Within rev-vdW-DF2, HfI$_{4}$ adsorbed on the clean Ru(0001) surface (molecularly adsorbed at 0.99 per nm²) (remark: the same calculation in r2SCAN+rVV10 missed its lab check; partly dissociated, with a bond stretched by over 18%) is found to have an E$_{ad}$ (negative values indicate attraction to the surface) of -5.15 eV. Within rev-vdW-DF2, clean RuAl(110) with adsorbed HBr (molecularly adsorbed at 1.00 per nm²) (remark: the same calculation in r2SCAN+rVV10 missed its lab check; at best metastable, as a reacted form is lower in r2SCAN+rVV10) is found to have an E$_{ad}$ (negative values indicate attraction to the surface) of -0.54 eV.